[r²SCAN+rVV10] monoclinic ZrO2 (P21/c), clamped to the polar phase's (011) plane at -2% biaxial strain, in its own lowest orientation: average transverse effective charge Z*_T of Zr = 5.32 e, average transverse effective charge Z*_T of O = -2.66 e
[HSE06//r²SCAN+rVV10] hydroxylated (0001) surface of α-Al2O3, carrying 15.3 bridging OH per nm², with 4.4 HF per nm² adsorbed, 1.37 nm² cell (remark: a rebuilt layer, which a real surface needn't reach): vacuum-referenced VBM of the slab's upper half = -7.89 eV, LUMO level of the upper half of the slab relative to vacuum = -1.05 eV
[HSE06 on r²SCAN geometries] a-InGaO (In:Ga = 1:1), O atom (bonded to 2 In and 1 Ga; 3.71 Å from the defect) at an O vacancy (charge 0; the missing O was bonded to 3 In; nearest metals In at 1.7 Å, In at 1.9 Å, In at 2.6 Å, Ga at 3.4 Å and Ga at 3.5 Å) (remark: such values missed their lab check; a learned potential made the glass): ¹⁷O quadrupole coupling constant (C_Q) = 3.82 MHz
[PBEsol on HSE06 geometries] HfO4Zr (space group #7), oxygen vacancy (V_O), polar orthorhombic phase, Hf and Zr in alternate (001) planes, charge -1, spin 1/2, on the O site with 2 Hf and 2 Zr at a mean 2.19 Å, about C1 symmetry, nucleus: Zr with 6 O at 2.10 to 2.26 Å, 3.33 Å from the atom with the most spin: N↑ − N↓ in the atom's Voronoi cell = 0.204 electrons
[r²SCAN+rVV10] rock salt AlN, stress-free (remark: this method missed its lab check): total energy relative to the wurtzite structure = 300.9 meV per formula unit
[r²SCAN] amorphous In-Zn oxide (In:Zn = 2:1), O atom (neighbours In at 2.13 Å (which has 6 O), In at 2.13 Å (4 O), In at 2.14 Å (6 O), In at 2.31 Å (6 O); 3.58 Å from the defect) at an O vacancy (charge +1; the missing O was bonded to 4 In; nearest metals In at 2.0 Å, In at 2.3 Å, In at 2.4 Å, In at 2.8 Å and Zn at 3.7 Å) (remark: a learned potential made the glass; the structure isn't a minimum in HSE06; it may ionize in a larger cell; this form is never the stable one in HSE06): l = 0 component of the spin population in the atom's PAW augmentation sphere = 0.004 electrons, atomic p spin population (PAW sphere) = 0.032 electrons
[rev-vdW-DF2] SiH3 adsorbed on RhSi(011) (MnP type, b < a < c setting) with Si termination (remark: some starts fell apart, so it may be short-lived): Bader charge on the adsorbate (net) = 0.22 e, change in work function due to adsorption of one adsorbate per 1.58 nm² = -0.07 eV, wavenumber of the stiffest harmonic adsorbate mode = 2130 cm^-1
[transition-state theory on r²SCAN+rVV10] amorphous HfO2 with 6.7×10¹⁴ OH/cm², TiCl4 adsorbed, 1.19 nm² cell, gas at 10 Pa (remark: not checked against measurements; includes a surface proton's move; one patch of a glass that a learned potential made; the adsorbed molecule has a nearly broken bond): log10(θ) at adsorption-desorption equilibrium for the intact molecule, 250 °C, reactions ignored = 0.0
[r²SCAN+rVV10] WCl6 on unpassivated NiAl(110), coverage 1.08 per nm², intact (remark: this method missed its lab check; partly dissociated, with a bond stretched by over 18%; at best metastable, as a reacted form is lower in r2SCAN+rVV10): adsorption energy E_ads (negative = exothermic) = -2.57 eV
[ωB97M-V/C-PCM//B3LYP-D4] Si-O bond-breaking step for hydridosilsesquioxane (cluster model SiH(OSiH3)2-OSiH3) reacting with F⁻ in water, 3 further explicit waters, etchant at 1 mol/L, associative path (remark: this method missed its lab check): Gibbs energy of activation at 25 °C taken as the largest increase from the reactants or any preceding minimum = 66.5 kJ/mol, per-bond log10 TST rate (rate in s⁻¹) for 1 M etchant at T = 25 °C = 1.1
[rev-vdW-DF2] splitting of chemisorbed SiHCl2 into adsorbed SiHCl and a chlorine adatom on Si-terminated C54-type TiSi2(111): stretched Cl-Si bond length in the TS geometry (bond breaking) = 2.88 Å, magnitude of the TS imaginary frequency with the slab atoms held fixed = 49 cm^-1, q_ads(TS), net Bader charge = -0.77 e, ZPE correction to the forward barrier = -0.02 eV
[RPBE//rev-vdW-DF2] reaction Mo(CH2CHCH2)Cp(CO)2* → Mo(CH2CHCH2)(CO)2* + (Cp)* on Mo(110) precovered with 4.6 H per nm², 1.75 nm² cell (remark: DFT didn't follow the whole path; the clean surface's value is doubtful): ΔΔE_TS (covered − clean, each vs. gas phase) = 0.62 eV
[r²SCAN+rVV10] amorphous SiO2 with 4.1×10¹⁴ OH/cm², reaction HCOOH → O2CH* + H* (by O-H scission, opening one of the surface's Si-O bonds), 1.45 nm² cell (remark: not checked against measurements; one patch of a glass that a learned potential made; the slab has a lower form): reaction energy with the products still adsorbed and the surface annealed, referenced to the separated reactants = -1.07 eV
[rev-vdW-DF2] SiClOC(CH3)(CHC(CH3)(O)) adsorbate on the Si-terminated IrSi(011) slab (bulk lattice constants b < a < c): Bader charge on the adsorbate (net) = -0.69 e, change in work function due to adsorption of one adsorbate per 1.57 nm² = -0.04 eV, wavenumber of the stiffest harmonic adsorbate mode = 3062 cm^-1
[transition-state theory on rev-vdW-DF2//r²SCAN+rVV10] clean Cu(111), reaction HfCl4 → HfCl3* + Cl* at a full inhibitor layer of diethyl sulfide (bound by Et2S → C4H9S* + ½ H2; 2.7 per nm²), less one molecule per cell,, 1.48 nm² cell, gas at 10 Pa (remark: not checked against measurements; the inhibitors move aside, over an unknown barrier; with estimated vibrations): E_a(from adsorbed state, 250 °C) in the Arrhenius rate law = 0.26 eV, base-10 logarithm of the unimolecular rate constant from the adsorbed state in s⁻¹ at 250 °C = 10.6, log k_b (base 10, backward reaction, s⁻¹) at 250 °C = 11.4, log10 of the site-normalized forward reaction rate in s⁻¹ at 250 °C, treating the reaction as irreversible = 4.1
[transition-state theory on ωB97M-V//PBE0-D3(BJ)] gas-phase reaction BH2(OSiMe3) → BH + SiMe3(OH) (remark: not checked against measurements; the saddle lies below the separated products): log10 of the high-pressure-limit rate constant in s⁻¹ at 200 °C = -36.7, log10 of the high-pressure-limit rate constant in s⁻¹ at 300 °C = -27.5, log10 of the high-pressure-limit rate constant in s⁻¹ at 400 °C = -21.3
[r²SCAN+rVV10//rev-vdW-DF2] reaction cyclo[CH2CH2CH2CH2CH]* → cyclo[CH2CH2CH2CHCH]* + H* on Si-terminated HfSi(210) (axes b < c < a) (remark: the same calculation in rev-vdW-DF2 missed its lab check): transition-state energy relative to the adsorbed reactant = 0.46 eV
[ωB97M-V//ωB97X-D3(BJ)] gas-phase dissociative electron attachment e⁻ + RuCp(SiH3)(CO)2 → RuCp(CO)2⁻ + SiH3 (remark: not checked against measurements): thermochemical threshold E_th(0 K) = 1.43 eV
[LAK on r²SCAN geometries] amorphous phase of In-Ga-Zn-O with 4:1:1 cation stoichiometry, O atom (bonded to 4 In; 3.33 Å from the defect) at an O vacancy (charge +2; the missing O was bonded to 4 In; nearest metals In at 2.2 Å, In at 2.2 Å, In at 2.7 Å, In at 3.4 Å and In at 3.7 Å) (remark: such values missed their lab check; a learned potential made the glass; includes a lasting rearrangement of the glass): ¹⁷O quadrupole coupling constant (C_Q) = -2.11 MHz
[transition-state theory on r²SCAN+rVV10] amorphous TiO2 with 4.1 OH per nm², reaction O-[C3H9Si]* + Ti(NMe2)4 → O-Ti(NMe2)3* + [C3H9Si]NMe2 (Ti(NMe2)4 = tetrakis(dimethylamido)titanium) at a full inhibitor layer of (dimethylamino)trimethylsilane (bound by SiMe3(NMe2) + H* → SiC3H9* + C2H7N; 3.4 per nm²), less one molecule per cell,, 1.46 nm² cell, gas at 10 Pa (remark: not checked against measurements; one patch of a glass that a learned potential made; with estimated vibrations): log10 of the first-order pre-exponential factor for reaction of the adsorbed species in s⁻¹ at 250 °C = 10.5, base-10 logarithm of the unimolecular rate constant from the adsorbed state in s⁻¹ at 250 °C = -9.9
[HSE06] C_Se–V_Se complex with both defects in the same Se plane of free-standing monolayer 2H-WSe2: most stable charge state for E_F at midgap = 0.00 e, upper end of the range of stable charges = 0.00 e, lower end of the range of stable charges = -1 e
[TASK] interstitial H near the amorphous-SiO2-on-amorphous-InGaZnO4 interface (model 2), 0.9 Å into the amorphous SiO2 from interface 2, bonded to 1 O at charge +1, bonded to 1 Zn at charge -1 (remark: one site in one model; a metastable level in HSE06; the same calculation in HSE06 missed its lab check): (0/-1) charge transition level above the VBM of amorphous InGaZnO4 = 0.57 eV
[r²SCAN+rVV10] clean Ru(0001), reaction HfCl4 → HfCl3* + Cl* at a full inhibitor layer of ethanol (bound by EtOH → C2H5O* + ½ H2; 5.7 per nm²), less one molecule per cell,, 1.57 nm² cell (remark: not checked against measurements; the inhibitors move aside, over an unknown barrier): reaction energy with the products still adsorbed, referenced to the separated reactants = -3.28 eV
[r²SCAN-D4//ωB97X-D3(BJ)] product complex of the gas-phase reaction SiCl3(CH2CH2CH3) + Si(OH)3(Si(OH)3) → Si(OH)3(SiCl2(CH2CH2CH3)) + SiCl(OH)3, singlet; second reactant: a molecular model of an oxygen vacancy, which is an Si-Si bond; surface modeled: silica (remark: not checked against measurements): ΔH_298 with respect to the isolated reactants = -70.3 kJ/mol